Computed values

## CsAlH4 [I41/amd]
DFT-HSE06 results
calculated least direct gap: 5.49 eV

## Cs2MoO2F4 [Imm2]
DFT-r2SCAN results
calculated least direct gap: 4.07 eV

## Ca2PtTiO6 [P2_1/c]
DFT-HSE06 results
calculated least direct gap: 2.39 eV
calculated band gap with spin-orbit coupling: 2.30 eV

## CsScHf2O6 [Imm2]
DFT-r2SCAN results
calculated least direct gap: 5.30 eV

## CsBeNbO4 [F-43m]
DFT-HSE06 results
calculated least direct gap: 5.95 eV

## BiThO3(IO3) [Pca21]
DFT-HSE06 results
calculated least direct gap: 4.00 eV
calculated band gap with spin-orbit coupling: 3.25 eV

## Li3IBr2 [Cmc2_1]
DFT-HSE06 results
calculated least direct gap: 5.60 eV

## Cs2Mo3O9(TeO3) [P6_3]
DFT-r2SCAN results
calculated least direct gap: 3.04 eV

## TlCu3Se2 [C2/m]
r2SCAN+rVV10 results
calculated least direct gap: 0.40 eV

## Si2P4O3F2 [C2]
DFT-HSE06 results
calculated least direct gap: 1.67 eV

## LaAgMo2O8 [I-4]
DFT-HSE06 results
calculated least direct gap: 4.07 eV

## YBr3 [R-3]
DFT-HSE06 results
calculated least direct gap: 5.22 eV

## Mg(IO3)2 [P3]
DFT-HSE06 results
calculated least direct gap: 5.09 eV

## NaBaLuF6 [P312]
DFT-HSE06 results
calculated least direct gap: 8.65 eV

## Na3YCl6 [R-3]
r2SCAN+rVV10 results
calculated least direct gap: 5.93 eV

## K2In2SiS4 [P21]
DFT-HSE06 results
calculated least direct gap: 2.51 eV